Relaxed structures from a DFT study of these cases:
- bulk polar (Pca21) ZrO2; stress-free
- bulk rutile RuO2; stress-free
- a shorted capacitor of polar (Pca21) ZrO2 (001) between O-ended RuO2(100) electrodes; 8 cation planes thick, rutile RuO2 strained to fit the film, abrupt single-domain model

They can include metastable forms, forms that only their symmetry keeps from distorting, and reference structures, such as a clean host or a free molecule. Many lattices were held, and may come from another functional. Learned potentials proposed many of the starting structures, and made any amorphous part.

A periodic stack of film and electrode (156 O, 30 Ru and 48 Zr atoms), relaxed in r2SCAN+rVV10 with its third lattice vector free:
234
Lattice="5.2694 0 0 0 15.1772 0 1.8207 3.6495 32.2788" pbc="T T T"
O 3.427 6.193 0.618
O 0.831 6.629 0.68
O 0.976 11.579 0.869
O 4.024 1.217 0.956
O 1.431 1.332 0.977
O 1.513 3.927 0.969
O 4.06 8.808 1.017
O 4.174 13.841 1.002
O 4.188 3.754 1.21
O 1.462 9.074 1.212
O 3.682 11.336 1.181
O 1.537 13.949 1.347
Zr 0.229 2.465 2.337
Zr 2.863 15.262 2.32
Zr 2.711 5.056 2.36
Zr 5.336 7.709 2.378
Zr 2.742 10.11 2.538
Zr 5.282 12.659 2.461
O 4.448 6.077 3.192
O 1.798 6.625 3.235
O 4.492 1.096 3.418
O 1.84 1.453 3.427
O 1.721 11.595 3.403
O 4.38 11.19 3.545
O 1.054 3.915 3.607
O 3.625 13.835 3.634
O 3.638 3.749 3.721
O 3.737 8.694 3.684
O 1.064 8.983 3.741
O 0.938 13.922 3.834
Zr 5.04 4.974 4.913
Zr 2.453 2.616 5.012
Zr 2.398 7.657 4.984
Zr 2.414 12.742 4.988
Zr 5.077 15.111 5.039
Zr 5.072 10.05 5.078
O 3.318 6.031 5.794
O 0.666 6.611 5.787
O 3.348 1.013 5.894
O 0.732 1.549 5.901
O 3.32 11.104 5.913
O 0.728 11.63 5.95
O 1.39 3.977 6.248
O 4.043 3.655 6.273
O 4.008 8.68 6.286
O 1.393 8.98 6.297
O 4.03 13.749 6.255
O 1.404 14.067 6.317
Zr 5.362 2.615 7.547
Zr 2.726 4.992 7.524
Zr 5.344 7.644 7.534
Zr 2.692 10.06 7.562
Zr 5.341 12.728 7.57
Zr 2.71 15.131 7.558
O 4.469 0.987 8.377
O 1.809 1.571 8.44
O 4.446 6.029 8.388
O 1.828 6.622 8.351
O 4.417 11.106 8.437
O 1.792 11.657 8.449
O 1.087 8.992 8.838
O 3.738 13.769 8.805
O 1.114 14.073 8.846
O 3.747 3.65 8.852
O 1.115 3.976 8.852
O 3.731 8.699 8.852
Zr 2.404 2.66 10.122
Zr 5.034 4.989 10.122
Zr 2.412 7.646 10.095
Zr 5.042 10.028 10.096
Zr 2.428 12.729 10.102
Zr 5.075 15.142 10.081
O 0.654 6.647 10.897
O 0.675 11.66 10.923
O 3.322 16.179 10.874
O 0.718 1.56 11.022
O 3.305 6.03 10.973
O 3.362 11.144 11.049
O 4.023 13.796 11.302
O 4.015 3.639 11.442
O 1.379 4 11.447
O 4.006 8.709 11.423
O 1.382 9.008 11.381
O 1.364 14.056 11.375
Zr 2.658 15.182 12.548
Zr 5.264 12.687 12.589
Zr 5.405 2.682 12.716
Zr 2.769 4.987 12.748
Zr 5.342 7.638 12.655
Zr 2.671 10.01 12.658
O 1.715 11.651 13.394
O 4.523 5.989 13.511
O 1.842 6.661 13.479
O 4.413 16.207 13.454
O 1.807 1.564 13.557
O 4.259 11.229 13.738
O 3.678 13.813 13.749
O 1.054 9.037 13.939
O 1.072 14.01 13.902
O 3.825 3.596 14.04
O 1.199 4.003 14.039
O 3.72 8.688 13.994
Zr 2.461 12.677 15.039
Zr 5.036 15.114 15.044
Zr 2.407 2.627 15.334
Zr 2.342 7.657 15.257
Zr 4.893 9.962 15.291
Zr 5.012 4.918 15.367
O 3.354 6.042 15.928
O 1.02 11.405 16.024
O 6.173 16.47 16.046
O 3.893 13.863 16.19
O 3.566 16.335 16.324
O 6.155 6.371 16.368
O 1.034 8.882 16.421
O 3.612 11.379 16.399
O 1.278 13.878 16.447
O 3.821 3.693 16.632
O 1.19 3.758 16.587
O 3.696 8.786 16.595
Zr 5.107 12.715 17.507
Zr 5.107 2.24 17.64
Zr 2.211 10.268 17.552
Zr 2.52 14.993 17.713
Zr 2.449 5.137 17.756
Zr 5.393 7.678 17.949
O 3.84 6.322 18.514
O 5.695 11.071 18.486
O 1.554 16.488 18.6
O 3.618 13.599 18.671
O 1.809 8.644 18.767
O 5.146 3.649 18.966
O 4.15 16.117 18.965
O 6.323 6.105 19.102
O 6.204 13.715 19.055
O 2.562 3.706 19.272
O 2.826 11.108 19.308
O 4.441 8.647 19.459
Ru 1.173 11.936 20.191
Ru 4.605 14.484 20.18
Ru 2.738 17.054 20.179
Ru 6.256 4.358 20.277
Ru 2.855 9.367 20.319
Ru 4.583 6.842 20.353
O 4.836 12.724 21.006
O 2.975 15.253 20.987
O 1.2 2.618 21.121
O 2.994 7.6 21.144
O 1.264 10.196 21.081
O 4.669 5.088 21.155
O 3.814 2.54 21.624
O 2.153 12.736 21.603
O 5.619 15.257 21.593
O 2.039 5.094 21.686
O 5.616 7.637 21.731
O 3.896 10.186 21.677
Ru 5.5 9.439 22.526
Ru 3.773 11.994 22.462
Ru 1.972 14.511 22.475
Ru 5.415 16.981 22.535
Ru 3.619 4.293 22.561
Ru 1.932 6.856 22.566
O 3.597 13.765 23.334
O 5.226 3.551 23.416
O 3.519 6.08 23.409
O 1.834 8.672 23.377
O 5.374 11.238 23.352
O 1.786 16.262 23.396
O 2.752 11.24 23.935
O 2.598 3.56 24.037
O 6.146 6.088 23.996
O 4.472 8.659 23.956
O 6.228 13.768 23.955
O 4.407 16.25 24.022
Ru 4.546 6.879 24.819
Ru 2.884 9.44 24.788
Ru 6.413 11.994 24.797
Ru 4.587 14.467 24.837
Ru 6.242 4.301 24.859
Ru 2.795 16.984 24.922
O 4.601 5.113 25.647
O 6.571 10.228 25.607
O 2.944 7.643 25.652
O 4.792 12.698 25.688
O 2.986 15.189 25.747
O 6.429 17.691 25.781
O 5.593 7.698 26.229
O 3.938 10.183 26.227
O 1.939 5.126 26.288
O 2.178 12.654 26.322
O 5.626 15.123 26.32
O 3.819 17.743 26.412
Ru 5.585 9.522 27.044
Ru 3.546 4.43 27.127
Ru 1.885 6.923 27.114
Ru 3.817 11.918 27.17
Ru 1.988 14.397 27.224
Ru 5.428 16.818 27.251
O 5.394 4.173 27.753
O 1.894 8.721 27.853
O 3.464 6.201 27.978
O 5.475 11.226 28.049
O 3.601 13.628 28.109
O 1.778 16.163 28.137
O 4.632 8.766 28.509
O 2.84 11.055 28.608
O 5.203 18.275 28.623
O 2.587 3.629 28.655
O 6.145 6.341 28.681
O 6.277 13.611 28.718
O 4.347 16.073 28.678
Ru 2.98 9.168 29.339
Ru 4.453 7.043 29.43
Ru 6.576 11.811 29.536
Ru 4.637 14.354 29.532
Ru 2.795 16.993 29.531
Ru 6.33 4.489 29.556
O 4.615 5.312 30.381
O 6.781 9.987 30.354
O 2.841 7.676 30.544
O 5.058 12.594 30.626
O 3.133 15.218 30.618
O 6.536 17.878 30.559
O 1.921 5.202 30.984
O 5.402 7.743 31.036
O 2.481 12.395 31.019
O 5.723 15.184 30.969
O 3.702 17.819 31.111
Zr 6.905 8.707 32.108
Zr 6.924 13.952 32.062
Zr 4.238 11.518 32.213
Zr 4.379 16.231 32.219
Zr 4.662 6.256 32.251
Zr 2.096 18.681 32.257
